Calculated properties

According to r2SCAN+U, triclinic strontium copper gallium fluoride (SrCu₂GaF₈) (P-1, No. 2) has a mean Bader basin volume (Sr) of 17.1 Å³, a mean Bader basin volume (Cu) of 11.9 Å³, a mean Bader basin volume (Ga) of 6.5 Å³ and a mean Bader basin volume (F) of 14.1 Å³. At the r2SCAN level, monoclinic LaNiZn₁₁ intermetallic (C2/m, No. 12) shows a mean Bader basin volume (La) of 21.4 Å³, a mean Bader basin volume (Ni) of 13.8 Å³ and a mean Bader basin volume (Zn) of 14.9 Å³. At the r2SCAN level, Sr3ZnAl3Ge2 (P-62m) shows a mean Bader basin volume (Sr) of 18.9 Å³, a mean Bader basin volume (Zn) of 24.6 Å³, a mean Bader basin volume (Al) of 21.6 Å³ and a mean Bader basin volume (Ge) of 33.5 Å³. According to r2SCAN+U, Ni2Fe3Nb(PO4)6 (R3) has a mean Bader basin volume (Ni) of 10.4 Å³, a mean Bader basin volume (Fe) of 7.5 Å³, a mean Bader basin volume (Nb) of 8.9 Å³, a mean Bader basin volume (P) of 2.8 Å³ and a mean Bader basin volume (O) of 15.1 Å³. According to r2SCAN+rVV10, orthorhombic strontium cadmium bismuth arsenide (Sr₂CdBiAs) (Cmc2₁, No. 36) has a mean Bader basin volume (Sr) of 20.9 Å³, a mean Bader basin volume (Cd) of 24.8 Å³, a mean Bader basin volume (Bi) of 51.0 Å³ and a mean Bader basin volume (As) of 38.2 Å³. According to r2SCAN, orthorhombic niobium manganese boride (NbMn₂B₄) (Immm, No. 71) has a mean Bader basin volume (Nb) of 10.7 Å³, a mean Bader basin volume (Mn) of 9.4 Å³ and a mean Bader basin volume (B) of 8.1 Å³. According to r2SCAN, SrAg2Se2 (R-3m) has a mean Bader basin volume (Ag) of 20.4 Å³, a mean Bader basin volume (Sr) of 18.8 Å³ and a mean Bader basin volume (Se) of 30.3 Å³. According to r2SCAN, orthorhombic V₁₁Ir intermetallic (Immm, No. 71) has a mean Bader basin volume (V) of 12.4 Å³ and a mean Bader basin volume (Ir) of 22.4 Å³. At the r2SCAN level, CsRb6KO (P1) shows a mean Bader basin volume (Cs) of 85.1 Å³, a mean Bader basin volume (Rb) of 64.8 Å³, a mean Bader basin volume (K) of 158.4 Å³ and a mean Bader basin volume (O) of 23.2 Å³. At the r2SCAN level, monoclinic La₂Rh₂In₃ intermetallic (C2/m, No. 12) shows a mean Bader basin volume (La) of 23.4 Å³, a mean Bader basin volume (Rh) of 23.5 Å³ and a mean Bader basin volume (In) of 23.5 Å³. At the r2SCAN level, monoclinic HfZrTiNi₄As₄ (Pm, No. 6) shows a mean Bader basin volume (Hf) of 13.4 Å³, a mean Bader basin volume (Zr) of 13.6 Å³, a mean Bader basin volume (Ti) of 10.5 Å³, a mean Bader basin volume (Ni) of 12.9 Å³ and a mean Bader basin volume (As) of 20.4 Å³. According to r2SCAN+rVV10, triclinic C₂₂H₁₂Br₄FeO₂S₁₆ (P1, No. 1) has a mean Bader basin volume (Fe) of 12.4 Å³, a mean Bader basin volume (H) of 6.0 Å³, a mean Bader basin volume (C) of 9.7 Å³, a mean Bader basin volume (O) of 17.3 Å³, a mean Bader basin volume (S) of 24.3 Å³ and a mean Bader basin volume (Br) of 40.3 Å³. According to r2SCAN, orthorhombic Zr₂Al intermetallic (Cmcm, No. 63) has a mean Bader basin volume (Zr) of 19.4 Å³ and a mean Bader basin volume (Al) of 23.2 Å³. According to r2SCAN, NbW4Ir5 (P4/mmm) has a mean Bader basin volume (Nb) of 12.8 Å³, a mean Bader basin volume (W) of 13.1 Å³ and a mean Bader basin volume (Ir) of 17.1 Å³. At the r2SCAN level, triclinic ordered Hf₀.₈₇₅Ti₀.₁₂₅O₂ (P-1, No. 2) shows a mean Bader basin volume (Hf) of 9.8 Å³, a mean Bader basin volume (Ti) of 7.2 Å³ and a mean Bader basin volume (O) of 12.3 Å³. At the r2SCAN+rVV10 level, rhombohedral Y₈AuTe₄Se₃ (R-3m, No. 166) shows a mean Bader basin volume (Y) of 16.6 Å³, a mean Bader basin volume (Au) of 37.9 Å³, a mean Bader basin volume (Te) of 40.1 Å³ and a mean Bader basin volume (Se) of 32.7 Å³.